First-principles data

Compound & System & Theory & Remark & Result \\
\hline
substitutional Br impurity at a lattice site 4.4 Å beneath the (111) surface of Ir & - & rev-vdW-DF2 & - & height of Br above the clean surface's top atoms -4.43 Å; displacement of Br from the lattice site 0.26 Å; distance from Br to the nearest Ir 2.57 Å; Bader charge of Br 0.05 e; largest displacement of a host atom 0.12 Å \\
a 3-atom Cu cluster on hydroxylated monoclinic HfO2(-111), with 2.3 terminal OH and 2.3 bridging OH per nm² & unreacted with the surface & rev-vdW-DF2 & the same calculation in r2SCAN+rVV10 missed its lab check & energy of the heaped or upright form less the flat-lying form 0.24 eV \\